{"compound": "CoSbTe", "space_group": "P2/m", "method": "r2SCAN+rVV10", "G [GPa]": 68, "Young's modulus E [GPa]": 166}